LaPtO3 [Pbcm], (010) surface, ending in LaO2 over Pt, from the bulk band edges / r²SCAN / IP: 4.9 eV
CaAg2F6 [P-1], (1-10) face, terminated by F over F, F and CaAg2, from the bulk band edges / HSE06 / IP: 9.0 eV
Ba8V7O22 [C2/m], (20-1) face, terminated by 2 O (out of BaO2) over BaO, VO, Ba (out of BaO2) and O, from the bulk band edges / r2SCAN+U / IP: 3.4 eV
RbGdTe4 [P4/nbm], (001) face, terminated by half a layer of Rb over 2 Te, from the bulk band edges / r2SCAN+rVV10 (remark: The ionisation energy lies outside the usual range, so it may be wrong) / IP: 1.5 eV
CaScO(BO3) [Pnma], (010) face, terminated by half a layer of CaScO(BO3) over CaScO(BO3), from the bulk band edges / r²SCAN / IP: 5.4 eV
MnTi2S6 [P-3m1], (0001) surface, ending in S over Ti, S, S and Mn, from the bulk band edges / HSE06 / IP: 6.2 eV
ordered MgTe0.5S0.5 [I-42d], (001) face, terminated by half a layer of Mg over TeS, from the bulk band edges / HSE06 / IP: 6.7 eV
Cu2Al2SeS3 [C2], (20-1) face, terminated by S over Al, from the bulk band edges / HSE06 / IP: 6.3 eV
Ga2GeO5 [Pnnm], (011) face, terminated by O over GaO2, from the bulk band edges / HSE06 / IP: 8.7 eV
YSeF [P21/m], (100) surface, ending in F over Y, from the bulk band edges / HSE06 / IP: 6.2 eV
Rb3Mn2Cl7 [I4/mmm], (001) surface, ending in Cl over Rb, from the bulk band edges / HSE06 / IP: 6.3 eV
Ruddlesden–Popper Sr3Ti2O7, (001) face, terminated by O over Sr, from the bulk band edges / HSE06 / IP: 4.6 eV